Simulation summary

free-standing 4-cation-layer (10-10) slab of hexagonal P-3m1 La2O3, orientation referred to a 3.9 Å × 3.9 Å × 6.1 Å cell, 2×1 periodic cell, after adsorption of 2 HF per 48 Å² on each face; LDA on r²SCAN+rVV10 geometries (remark: not checked against measurements); E_surf (mean of both faces, relative to the crystal and free HF at 0 K) -0.46 J/m2; energy relative to bulk h-phase (P-3m1) and molecular HF at 0 K -172.5 meV per cation
unsupported (01-12) slab of corundum-type α-Al2O3 (space group R-3c) containing 8 cation layers, top and bottom surfaces each with 1 × (3 O removed, 2 N put in their place) per 24 Å² in-plane cell, indices in the 4.8 × 4.8 × 13.0 Å basis; r²SCAN+rVV10 (remark: not checked against measurements); E_surf (mean of both faces, relative to the crystal and free NH3 and H2O at 0 K) 6.59 J/m2; E_rel (ref. bulk α corundum R-3c + free NH3 + free H2O, T = 0 K) 1249.0 meV per cation; oxygen-to-nitrogen exchange reaction energy of the bare film with NH3, evolving H2O, per 3 O replaced by 2 N (negative when favoured) 6.673 eV; absolute electrostatic potential energy difference between the vacuum regions on either side of the slab 0.00 eV; ionisation energy change ΔIE from the bare film (bulk band-edge reference, two-face average) 0.17 eV
self-standing TiO2(210) film of 4 cationic layers derived from the bulk brookite structure, top and bottom surfaces each with 4 HF added per 73 Å², Miller indices of the 9.2 × 5.4 × 5.1 Å cell; r²SCAN+rVV10 (remark: not checked against measurements); E_surf (mean of both faces, relative to the crystal and free HF at 0 K) -0.40 J/m2; total-energy change on adsorption per HF added to the pristine slab (negative if stabilizing) -1.711 eV
a free-standing (111) film of 5 cation layers cut from cubic (fluorite, Fm-3m) CeO2, with 1 × (O replaced by 2 Cl) on each face per 51 Å² cell; one-shot HSE06 on r²SCAN+rVV10 orbitals and geometries (remark: not checked against measurements); E_surf (mean of both faces, relative to the crystal and free HCl and H2O at 0 K) 0.27 J/m2; energy relative to the bulk cubic (fluorite, Fm-3m) phase and free HCl and H2O at 0 K 86.9 meV per cation; ΔE per O → 2 Cl exchange vs. the bare slab (HCl in, H2O out, negative if favorable) -1.687 eV; ionisation energy change ΔIE from the bare film (bulk band-edge reference, two-face average) 1.43 eV